First-principles data

[MACE-MPA-0 (machine-learned potential)] TiMoCo₄ (#216), uniaxial strain ∥ [111]: +1%: V/N = 12.3 A^3/atom
[HSE06@PBE] YInAl₂N₄ (#8), with the lattice vectors of YInGa₂N₄: calculated Eg^dir = 2.329 eV